Task: estimate the rev-vdW-DF2 result for 1T-HfTe₂ (P-3m1) ((0001)-plane biaxial strain: -2.4%).
Answer: mean atomic volume 29 Å3/atom

Q: What does HSEsol give for Nb2CoAl4 (Cm) (spins alternating (001) planes)?
A: The magnetization M is 0.0 μB/atom.

Experiment gives unstrained AgGaO2 (β, Pna21) a band gap of 2.1 eV.
Q: What does B1WC give for beta-AgGaO₂ ((100)-plane biaxial strain: +1%)?
A: The calculated E_gap is 1.6 eV.

Q: What does r²SCAN+rVV10 give for W₃Se₂Te₄ (P3m1)?
A: The m_e* is 0.43 m₀.

Task: estimate the DFT-PBEsol result for TlGa₃Al₃Sb₇ (R3m).
Answer: formation energy from the elements -0.1 eV per atom

Q: What does DFT-HSE06 give for Zn₅In₂S₈ (I-4m2) (-1.6% uniaxial strain parallel to [110])?
A: The cell parameter a is 7.689 Å, the lattice constant c is 11.07 Å, the density is 4.126 g/cm³, the avg. NN distance r_NN is 2.342 Å, the smallest first-neighbour distance of sulfur is 2.308 Å and the maximum first-shell bond length around sulfur is 2.507 Å.

Task: estimate the DFT-PBEsol result for ZnRhF₆ (R-3).
Answer: cell parameter a 5.003 Å, lattice constant c 13.61 Å, density 4.765 g/cm³ and avg. NN distance r_NN 1.933 Å

Q: What does DFT-r2SCAN give for ZnCdP₈ (P-1) (remark: doubtful: the gap is so narrow that the bands may be inverted)?
A: The hole effective mass m_h* harmonically averaged over directions is 0.181 m₀.

Q: What does BEEF-vdW give for BaO₆ (C2/c) (shear strain of +3.6% between the [001] and [010] directions)?
A: The N(E) within ~0.4 eV of E_F is 0.711 states/eV per atom.

Task: estimate the DFT-PBEsol result for EuAgAl₃ (I4mm).
Answer: lowest zone-center optical phonon frequency (negative if imaginary) 86.40 cm-1

Task: estimate the HSE03 result for YFeC₂ (Amm2).
Answer: calculated E_gap 0.0 eV

Q: What does DFT-PBEsol give for YPt₅As (P4/mmm) (remark: without LO-TO splitting)?
A: The maximum zone-center phonon frequency (no LO-TO splitting) is 243 cm-1.